Q: What does r2SCAN+rVV10 give for the (010) face of Ba2GeSe4 (space group No. 11)?
A: The surface formation energy is 0.4 J/m2.

Q: What does r2SCAN+rVV10 give for LaGeBO5 (space group P31)?
A: The total magnetic moment per atom is 0.0 μB per atom.

Task: estimate the r2SCAN meta-GGA result for In11Sb3O24 (space group No. 1).
Answer: theoretical E_gap 1.7 eV

Q: What does r2SCANh give for Ca7PbTi8Te8O48 (space group P312)?
A: The volume is 13 Å³ per atom.

Q: What does the study of doping limits (r2SCAN+rVV10, against HSE06's band edges) give for LiBaYTe3 (space group No. 63)?
A: The E_CBM − E_pin for n-type doping is -0.82 eV, the p-type pinning energy relative to the VBM is -0.08 eV and the larger of the n-type and p-type doping limits is -0.08 eV.

Q: What does the study of a defect (r2SCAN, against HSE06's band edges) give for N on O's site in Cd4OS3 (space group Pmn21)?
A: The defect formation energy E_f (E_F at midgap, most favorable chemical potentials) is 3.13 eV.

Task: estimate the r2SCAN+rVV10 result for neutral V_{Se} in SiAs4Se8 (space group No. 216).
Answer: vacancy-induced change in total magnetic moment 0.00 μ_B

Q: What does r2SCAN+U ΔSCF, scaled to measurement give for LuYO2(O2) (space group No. 8)?
A: The estimated position of the lowest-energy 4f–5d absorption of trivalent cerium is 2.90 eV.